crystal  space group  case  functional  result
Mn2PCl  Cm  -  DFT (PBEsol)  electronic density of states near the Fermi level (within about 0.4 eV) 0.659 states/eV per atom; largest atomic spin magnetic moment 3.179 Bohr magnetons
MoCoAl10  R-3  uniaxial [1-100] strain of -1%  DFT (PBE)  electronic density of states near the Fermi level (within about 0.4 eV) 0.452 states/eV per atom
CoPt3Si8  Cmmm  on the lattice of CoNi3Si8  DFT (PBE)  electronic density of states near the Fermi level (within about 0.4 eV) 0.133 states/eV per atom
orthorhombic AgF2  -  (001) biaxial strain, ε = +3%  DFT-LDA  electronic density of states near the Fermi level (within about 0.4 eV) 0.504 states/eV per atom